| Compound | System | Functional | Remark | Result |
|---|---|---|---|---|
| amorphous Si$_{3}$N$_{4}$ with NH$_{2}$ and NH surface densities of 4.3 and 4.3 nm⁻², respectively | C atom (bonded to 3 H and C) of intact adsorbed MeCHO, at a coverage of 0.86/nm² | PBEsol ΔSCF on r2SCAN+rVV10 geometries | its lab check passed, but had no case like this; one small patch, and a learned potential made the glass; the surface is metastable, as it has a lower form; at best metastable, as a reacted form is lower | core-level C 1s binding energy (from the vacuum level of the adsorbate-free surface, calibrated to one measured line) 289.18 eV |
| TiN(111) with a mixed O/OH termination (O:OH = 2:1) filling all sites of the next N layer | C atom (bonded to 3 H and In; one of 3 alike) of intact adsorbed InMe3, at a coverage of 1.08/nm² | PBEsol ΔSCF on r2SCAN+rVV10 geometries | its lab check passed, but had no case like this; an idealized termination; the hole is probably overscreened in this small cell | core-level C 1s binding energy (from the Fermi level, calibrated to one measured line) 284.13 eV |
| dried amorphous SiO2, with strained, exposed Si and 1.4 free OH per nm² | C atom (in C2F3O2; bonded to 3 F and C) of reacted CF3COOH (split into C2F3O2 (on Si) and H (on O)), coverage 0.69 per nm² | HSE06 ΔSCF on r2SCAN+rVV10 geometries | its lab check passed, but had no case like this; one small patch, and a learned potential made the glass; the surface is metastable, as it has a lower form; other products may be lower | core-level C 1s binding energy (from the vacuum level of the adsorbate-free surface, calibrated to one measured line) 298.88 eV |
| clean ($\bar{1}$11) face of HfO$_{2}$ in the monoclinic phase | C atom (in C9H24HfN3; bonded to 3 H and C; C-C 1.52 Å) of the adsorbed product of the step Hf(NEtMe)4 → Hf(NEtMe)3* + NEtMe*, at a coverage of 0.76/nm² | r2SCAN ΔSCF on r2SCAN+rVV10 geometries | its lab check passed, but had no case like this; the product may have lower forms | core-level C 1s binding energy (from the vacuum level of the adsorbate-free surface, calibrated to one measured line) 290.16 eV |
| W(110) (clean surface) | C atom (bonded to H, 2 C and Ru; one of 5 alike) of intact adsorbed RuCp2, at a coverage of 0.88/nm² | r2SCAN ΔSCF on r2SCAN+rVV10 geometries | its lab check passed, but had no case like this; partly dissociated, with a bond stretched by over 18% | core-level C 1s binding energy (from the Fermi level, calibrated to one measured line) 284.48 eV |
| Mo(110) (clean surface) | C atom (bonded to 3 H and N; 2.8 Å above the adsorbate-free surface's top heavy atom; one of 4 alike) of intact adsorbed Sn(NMe2)4, at a coverage of 0.89/nm² | r2SCAN ΔSCF on r2SCAN+rVV10 geometries | its lab check passed, but had no case like this; at best metastable, as a reacted form is lower | core-level C 1s binding energy (from the Fermi level, calibrated to one measured line) 285.32 eV |
| gaseous methyltrioxorhenium (ReO3Me) | C atom (bonded to 3 H and Re), isolated, in vacuum | PBEsol ΔSCF on r2SCAN+rVV10 geometries | its lab check passed, but lacked some of these elements | core-level C 1s binding energy (from the vacuum level, calibrated to one measured line) 291.58 eV; core-level C 1s binding-energy shift (relative to C bonded to 4 H in gaseous CH4) 0.74 eV |
| bare Ir(111) | C atom (in C14H17Ru; bonded to C and Ru, and to 3 Ir of the surface) of reacted Ru(EtCp)2 (split into C14H17Ru (on Ir) and H (on Ir)), coverage 0.98 per nm² | PBEsol ΔSCF on r2SCAN+rVV10 geometries | its lab check passed, but had no case like this; other products may be lower | core-level C 1s binding energy (from the Fermi level, calibrated to one measured line) 284.44 eV |